With harmonic transition-state theory on rev-vdW-DF2, we obtain for Si2H6* → SiH3SiH2* + H* over Si-terminated TaSi2(10-12) in the presence of 7.9 CH3 per nm² (1.53 nm² surface supercell) (remark: this method missed its lab check on clean surfaces' barriers; the layer has a lower arrangement that the search missed; the layer rearranges into a higher form than its reference, and a lower one may exist; the barrier may be too low, as DFT didn't follow the whole path; any barrier to entering the layer is left out) a log10(reaction probability per collision from the gas) at 300 °C, site blocking by the layer ignored of -3.2.
Calculations on the surface reaction HCl(a) → Cl(a) + H(a) over Si-terminated NbSi2(10-12) precovered by Cl at 5.2 per nm² (1.53 nm² surface supercell) with harmonic transition-state theory on optB88-vdW//rev-vdW-DF2 (remark: the same calculation in rev-vdW-DF2 missed its lab check on clean surfaces' barriers; any barrier to entering the layer is left out) yield a log10(reaction probability per collision from the gas) at 300 °C, site blocking by the layer ignored of -1.3.
With harmonic transition-state theory on optB88-vdW//rev-vdW-DF2, we obtain for SiH3N(CH3)2* → SiH2N(CH3)2* + H* on the Si-terminated tetragonal WSi2(112) surface with 9.6 CO/nm² preadsorbed (1.24 nm² surface supercell) (remark: the same calculation in rev-vdW-DF2 missed its lab check on clean surfaces' barriers; the layer has a lower arrangement that the search missed; the barrier may be far too high, as the path may not begin at the reactant's lowest pose; the saddle has no imaginary mode on a rigid slab; the surface itself rearranges; counts from the reactant's rearranged layer; the search may have missed a lower arrangement of the layer; may include a further rebuilding of the surface; the layer is metastable; any barrier to entering the layer is left out; may be too fast, as any rise to the separated fragments isn't counted) a log10(reaction probability per collision from the gas) at 300 °C, site blocking by the layer ignored of -5.9.
With harmonic transition-state theory on rev-vdW-DF2, we obtain for HCOOH(ads) → HCO(ads) + OH(ads) on Ru(0001) at a p-cymene precoverage of 0.6 nm⁻² (1.59 nm² cell, cymene: p-cymene) (remark: this method missed its lab check on clean surfaces' barriers; any barrier to entering the layer is left out) a log10(reaction probability per collision from the gas) at 300 °C, site blocking by the layer ignored of -0.3.
Calculations on the reaction AlH(CH3)2* → AlH(CH3)* + CH3* on Al-terminated γ-TiAl(110) precovered with 3.7 CH3CH(CH3)O per nm² (1.37 nm² surface supercell) with harmonic transition-state theory on RPBE//rev-vdW-DF2 (remark: the layer rearranges into a higher form than its reference, and a lower one may exist; the search may have missed a lower arrangement of the layer; the barrier may be far too high, as the top wasn't joined to the reactant; any barrier to entering the layer is left out; no saddle, as the path falls straight to the products; further bonds break past the saddle) yield a log10(reaction probability per collision from the gas) at 300 °C, site blocking by the layer ignored of -13.4.
With harmonic transition-state theory on optB88-vdW//rev-vdW-DF2, we obtain for the reaction Al(N(CH3)2)3* → Al(N(CH3)2)2* + N(CH3)2* on Al-terminated θ-CuAl2(001) precovered with 2.2 Me-amd per nm² (1.83 nm² cell, Me-amd: N,N'-dimethylacetamidinate) (remark: the same calculation in rev-vdW-DF2 missed its lab check on clean surfaces' barriers; the layer has a lower arrangement that the search missed; the layer rearranges into a higher form than its reference, and a lower one may exist; any barrier to entering the layer is left out; may be too fast, as any rise to the separated fragments isn't counted) a log10(reaction probability per collision from the gas) at 300 °C, site blocking by the layer ignored of 0.0.
With harmonic transition-state theory on r2SCAN+rVV10//rev-vdW-DF2, we obtain for SiH4* → SiH3* + H*, Co/Si-terminated CoSi(100), 3.2 Me-amd nm⁻² precoverage (1.56 nm² cell, Me-amd: N,N'-dimethylacetamidinate) (remark: the same calculation in rev-vdW-DF2 missed its lab check on clean surfaces' barriers; the layer has a lower arrangement that the search missed; the slab's lower magnetic state isn't used) a log10(reaction probability per collision from the gas) at 300 °C, site blocking by the layer ignored of 0.0.
Calculations on the dissociation of adsorbed (CH3)3CNH2 into adsorbed CH3C(CH2)(CH3)NH2 and H on Ir(111) with 1.9 preadsorbed Cp ligands per nm² (1.61 nm² surface supercell) with harmonic transition-state theory on RPBE//rev-vdW-DF2 (remark: the layer has a lower arrangement that the search missed; any barrier to entering the layer is left out; may be too fast, as any rise to the separated fragments isn't counted) yield a log10(reaction probability per collision from the gas) at 300 °C, site blocking by the layer ignored of -15.7.